## VFeCoGa (#93)
PBEsol results
ΔHf: -0.35 eV/atom

## HfCu4Zn (#216), under uniaxial strain of -0.5% in the [110] direction
PBEsol results
average DOS within approximately ±0.2 eV of the Fermi level: 0.195 states/eV per atom
ΔE vs. the undeformed cell: 0.216 meV atom⁻¹
uniaxial stress σ (positive in tension): -0.993 GPa

## GdAgOSe (#129), fixed LaAgOSe cell
HLE17 results
net spin moment: 1.75 Bohr magnetons per atom

## Hf3Zr2TiAu6 (#35)
r2SCAN+D3(BJ) results
remark: doubtful: it includes the strain energy of another functional's geometry
ΔHf: -0.56 eV/atom

## Bi5SnS5 (#12)
PET-OMat-S (machine-learned potential) results
remark: without LO-TO splitting
highest optical phonon frequency at Γ: 222 cm-1

## NaMnO2 (#13), ε = +1.5% along [001], all other strain components zero
PBEsol+DMFT results
largest paramagnetic-state d-shell local moment at long times: 3.893 μB
largest instantaneous d-electron local moment: 3.972 μB

## MgTiCdGa (#47), fixed MgTiZnGa cell
r2SCAN results
bulk modulus: 134 GPa

## CsMgBiCl6 (#149), external pressure of 3 GPa
r2SCAN results
lowest photon energy hν with α ≥ 10 μm⁻¹: 4.501 eV
reflectivity R(λ = 589 nm): 10.23 %
RI at 589 nm: 1.940
imaginary part of the refractive index at 589 nm: 0.000
RI at 193 nm: 1.506
imaginary part of the refractive index at 193 nm: 0.940

## Na3InCl6 (#146)
PET-OMat-S (machine-learned potential) results
volume per atom: 26.1 Å^3/atom

## Hf3STe5 (P3m1)
v2-sregTM results
average DOS within approximately ±0.2 eV of the Fermi level: 0.226 states/eV per atom

## In2Al4As3Bi3 (#156)
vdW-DF2 results
bulk modulus: 35 GPa

## Y2W (I4/mmm), at 4 GPa
HSE03 results
remark: without LO-TO splitting
highest optical phonon frequency at Γ: 185 cm-1